Simulation summary

According to r²SCAN, the V_N + 2H defect close to the interface of SiO₂ on the polar faces of GaN (1.3 Å deep in GaN, interface 1, Ga-face (0001) GaN/SiO₂) (remark: one site in one model; a metastable level in HSE06; the passivant doesn't stay bonded at the defect; the defect moves or rebonds away from this site; includes a wider rearrangement of the stack; its depth differs with its charge; the same calculation in HSE06 missed its lab check) has a +5/+4 trap level above the GaN valence band edge of 0.89 eV, a +4/+3 trap level above the GaN valence band edge of 0.83 eV, a +3/+2 trap level above the GaN valence band edge of 1.03 eV and a +2/+1 trap level above the GaN valence band edge of 0.29 eV.
According to HISS, oxygen vacancy near the Al₂SiO₅/GaN(0001) interface (a-Al₂SiO₅/GaN(0001) Ga-face, interface 1, 2.6 Å into the a-Al₂SiO₅, site bonded to 2 Si) (remark: one site in one model; a nearby site is lower; a lower state of another sort isn't counted; includes a wider rearrangement of the stack; not converged with the cell's size; a lower structure may be missing; the same calculation in HSE06 missed its lab check) has a +2/0 trap level above the GaN valence band edge of 2.82 eV.
At the HSE06 level, oxygen vacancy near the Al₂O₃/GaN(0001) interface (1.1 Å inside the a-Al₂O₃ layer, measured from interface 1 with the Ga-face (0001) of GaN) (remark: one site in one model; includes a wider rearrangement of the stack; a lower structure may be missing; this method missed its lab check) shows a +2/0 trap level above the GaN valence band edge of 2.45 eV.
At the TASK level, Fe on Ga's site with added H near the interface of Si3N4 on the polar faces of GaN (3.2 Å into the GaN from interface 1, the Ga face, (0001), of GaN against Si3N4) (remark: one site in one model; one charge is only metastable; its depth differs with its charge; not checked against measurements) shows a 0/-1 trap level above the GaN valence band edge of 3.53 eV.